Computed values

Q: What does r²SCAN give for the 12 O atoms (those within 4 Å of the defect) at interstitial H (charge -1; as H on metal; nearest metals In at 1.7 Å, In at 1.8 Å, In at 2.7 Å, Zn at 3.4 Å and Zn at 3.6 Å) in amorphous oxide of In and Zn in the atomic ratio 5:1 (remark: not checked against measurements; a learned potential made the glass; usually not the lowest form at this charge; without the cell's charged background, about 0.2 eV higher per unit of positive charge)?
A: The mean initial-state O 1s binding-energy shift (relative to the same atoms without the defect) is -0.17 eV.

Q: What does r²SCAN give for the 14 O atoms (those within 4 Å of the defect) at an O vacancy holding one H (charge -1; as H on metal; the missing O was bonded to 3 Ga; nearest metals Ga at 2.0 Å, Ga at 2.0 Å, Ga at 2.6 Å, In at 3.2 Å and Ga at 3.3 Å) in amorphous oxide of In and Ga in the atomic ratio 1:2 (remark: not checked against measurements; a learned potential made the glass; metals trap two of the electrons, and in HSE06 such forms are almost never as stable as charge +1; without the cell's charged background, about 0.2 eV higher per unit of positive charge)?
A: The mean initial-state O 1s binding-energy shift (relative to the same atoms without the defect) is -0.19 eV.

Q: What does r²SCAN give for the 12 O atoms (those within 4 Å of the defect) at an O vacancy (charge 0; the missing O was bonded to 1 In and 2 Zn; nearest metals Zn at 1.2 Å, In at 1.8 Å, Zn at 2.5 Å, Zn at 3.3 Å and Zn at 3.3 Å) in amorphous phase of In-Ga-Zn-O with 2:1:3 cation stoichiometry (remark: not checked against measurements; a learned potential made the glass)?
A: The mean initial-state O 1s binding-energy shift (relative to the same atoms without the defect) is 0.09 eV.

Task: estimate the r²SCAN result for the 12 O atoms (those within 4 Å of the defect) at an O vacancy (charge 0; the missing O was bonded to 1 In, 2 Ga and 1 Zn; nearest metals Ga at 1.5 Å, Zn at 1.7 Å, Ga at 2.3 Å, In at 2.3 Å and Ga at 3.5 Å) in amorphous phase of In-Ga-Zn-O with 1:4:1 cation stoichiometry (remark: not checked against measurements; a learned potential made the glass).
Answer: mean initial-state O 1s binding-energy shift (relative to the same atoms without the defect) 0.05 eV